DFT results

r2SCAN with spin–orbit coupling run on Sr₂CoIr₂ (No. 71) finished: magnetic anisotropy constant K = 1.99 MJ/m³, magnetic anisotropy ΔE = 1.4 meV per magnetic atom
r2SCAN with spin–orbit coupling run on LaHf2Co9 (R-3m) finished: magnetic anisotropy constant K = 1.40 MJ/m³, magnetic anisotropy ΔE = 0.16 meV per magnetic atom, μ₀H_a = 4.3 T, dimensionless magnetic hardness (κ) = 1.63, theoretical maximum energy product = 132 kJ/m³
r2SCAN with spin–orbit coupling run on Sc₂NbFe₉ (No. 166) finished: magnetic anisotropy constant K = -0.57 MJ/m³, magnetic anisotropy ΔE = -0.066 meV per magnetic atom
r2SCAN with spin–orbit coupling run on Ti₂Fe₂Co₂InGa (No. 115) finished: magnetic anisotropy constant K = 0.20 MJ/m³, magnetic anisotropy ΔE = 0.033 meV per magnetic atom
r2SCAN with spin–orbit coupling run on Zr₂CrIr₂CuAl₂ (No. 115) finished: magnetic anisotropy constant K = 1.36 MJ/m³, magnetic anisotropy ΔE = 1.1 meV per magnetic atom, μ₀H_a = 12 T, dimensionless magnetic hardness (κ) = 4.71, theoretical maximum energy product = 15 kJ/m³
r2SCAN with spin–orbit coupling run on MAX-phase V₂GaN finished: magnetic anisotropy constant K = 0.12 MJ/m³, magnetic anisotropy ΔE = 0.017 meV per magnetic atom
r2SCAN with spin–orbit coupling run on MnFeSn₄ (No. 140) finished: magnetic anisotropy constant K = 0.45 MJ/m³, magnetic anisotropy ΔE = 0.17 meV per magnetic atom
r2SCAN with spin–orbit coupling run on Mn₂Pd₃Sb (No. 164) finished: magnetic anisotropy constant K = -0.0033 MJ/m³, magnetic anisotropy ΔE = -0.0010 meV per magnetic atom
r2SCAN with spin–orbit coupling run on CsGd(SeO₄)₂ (No. 147) finished: magnetic anisotropy constant K = -0.054 MJ/m³, magnetic anisotropy ΔE = -0.080 meV per magnetic atom
r2SCAN with spin–orbit coupling run on Zr₄Fe₃Ru (No. 123) finished: magnetic anisotropy constant K = -0.099 MJ/m³, magnetic anisotropy ΔE = -0.027 meV per magnetic atom
r2SCAN with spin–orbit coupling run on VFe₁₄Al (No. 65) finished: magnetic anisotropy constant K = 0.30 MJ/m³, magnetic anisotropy ΔE = 0.023 meV per magnetic atom, μ₀H_a = 0.36 T, dimensionless magnetic hardness (κ) = 0.30, theoretical maximum energy product = 487 kJ/m³
r2SCAN with spin–orbit coupling run on C15 LaRu₂ (No. 227) finished: magnetic anisotropy constant K = 1.35 MJ/m³, magnetic anisotropy ΔE = 0.32 meV per magnetic atom